Q: What does HSE12s give for Mn_Si in Ge2Si (space group P31m, trigonal) (1 out of 12) (remark: doubtful)?
A: The total magnetic moment per cell is 3 μB.

Task: estimate the PBEsol result for neutral V_Cu in CuKS (space group P63/mmc, hexagonal) (24-atom simulation cell) (remark: doubtful).
Answer: total magnetic moment per cell 0.250 μB and largest on-site spin moment 0.038 μB

Task: estimate the LAK result for Ti2AgAl3 (space group P3m1).
Answer: density of states within about 0.4 eV of the Fermi energy 0.588 states/eV per atom

Q: What does r²SCAN give for a thin film exposing the (001) face of InTi (thickness ≈ 10 Å, indexed as {10-10} in the underlying hexagonal cell, Ga substituted for the outermost In) (remark: doubtful)?
A: The vacuum work function is 4.5 eV.

Q: What does r²SCAN+SOC give for the (010) surface of Y3GaSi3 (space group Imm2) (10.4 Å film) (remark: doubtful: it includes the strain energy of another functional's geometry)?
A: The surface energy per unit area is 1.6 J/m^2.

Q: What does PBEsol give for Pt8In (space group I4/mmm)?
A: The density of states within about 0.4 eV of the Fermi energy is 0.976 states/eV per atom, the polycrystalline shear modulus in the Voigt-Reuss-Hill approximation is 73.76 GPa, the Young's modulus E in the Hill approximation is 202.2 GPa, the elastic stiffness constant C11 is 378.4 GPa, the elastic stiffness constant C12 is 179.2 GPa and the elastic stiffness constant C13 is 224.3 GPa.

Task: estimate the OFR2 result for Ag3BiTe4 (space group C2/m, monoclinic).
Answer: density of states within about 0.4 eV of the Fermi energy 0.422 states/eV per atom

Q: What does r²SCAN+rVV10 give for neutral N_P (site 1 of 2) in Al6AsN3P2 (space group Pm, monoclinic) (24-atom supercell, elemental reference states)?
A: The formation enthalpy is -0.9 eV.

Q: What does EAM (force field) give for the (110) surface plane of AgNiPt2 (space group P4/mmm, tetragonal) (7.7 Å slab)?
A: The surface energy per unit area is 2.0 J/m^2.

Q: What does HSE06+D3(BJ) give for TaMo3Se8 (space group Imm2)?
A: The density of states within about 0.4 eV of the Fermi energy is 0.226 states/eV per atom.

Q: What does HSE06 give for the (100) surface plane of gadolinium manganite (space group Pnma, orthorhombic) (11.1 Å slab) (remark: not the ground state)?
A: The largest on-site spin moment is 6.946 μB.

Q: What does LDA give for Mg_Sn in GeMn3Sn2 (space group P6/mmm, hexagonal) (1 out of 12) (remark: doubtful: it includes the strain energy of another functional's geometry)?
A: The substitution energy is 0.7 eV.

Task: estimate the PET-MAD-S 1.6 (machine-learned potential) result for Sr8RhAu2 (space group C2/m).
Answer: wavenumber of the lowest-lying optical phonon at the Brillouin zone centre (negative if imaginary) 15.22 1/cm

Q: What does PBEsol give for Fe3In (space group P63/mmc)?
A: The density of states within about 0.4 eV of the Fermi energy is 0.721 states/eV per atom, the spin polarisation near the Fermi level is -17.71 % and the largest on-site spin moment is 2.244 μB.

Q: What does HSE06 give for neutral B_i in r-boron nitride (64-atom supercell, B-rich conditions) (remark: doubtful: it includes the strain energy of another functional's geometry)?
A: The formation enthalpy is 6.3 eV.

Q: What does LDA give for the (11-20) surface of CsLi2BiBr6 (space group R-3) (10.4 Å film)?
A: The calculated E_gap is 2.7 eV.